Simulation summary

formula & symmetry & functional & remark & energy of mixing ΔE$_{mix}$ (reference states: Zn$_{4}$SSe$_{2}$Te and Cd$_{4}$SSe$_{2}$Te, both in space group Cm) [meV atom⁻¹] \\
\hline
ordered Zn$_{0.25}$Cd$_{0.75}$S$_{0.25}$Se$_{0.5}$Te$_{0.25}$ & No. 8 & DFT-LDA & doubtful: it includes the strain energy of another functional's geometry & 13.23 \\